Simulation summary

## KCd4P3 (space group R-3m)
r2SCAN results
net moment: 0.00 μB per atom